First-principles data

crystal  space group  functional  ΔHf [eV atom⁻¹]
RbCaYF6  P-6, #174  HSE06 hybrid DFT  -3.87
LiBaBr3  P2_1/m, #11  r2SCAN meta-GGA  -2.18
CuZn2GaO4  P-3m1  r2SCAN meta-GGA  -1.54
Cs4FeS5  Cmmm, #65  r2SCAN+rVV10  -1.07
Ba3GeTeS4  Pnma, #62  HSEsol  -1.75
BaSrCuHgO4  P4mm, #99  r2SCAN meta-GGA  -1.83
NiMn2WO6  R3, #146  r2SCAN+U  -1.96
LiZnAs  P4/nmm, #129  r2SCAN+rVV10  -0.54